First-principles data

| compound | system | method | remark | top of the occupied states relative to that of the polar Pca2_1 phase, anion-aligned [eV] | ΔE_CBM vs polar Pca21 phase (anion alignment) [eV] |
|---|---|---|---|---|---|
| antipolar orthorhombic (Pbca) Hf0.5Zr0.5O2 with Ge on 6.25% of the cation sites and Ce on 6.25% of the cation sites | stress-free, one quasi-random Hf14Zr14Ge2Ce2O64 cell | HSE06 on r2SCAN+rVV10 geometries | not checked against measurements | 0.15 | -0.01 |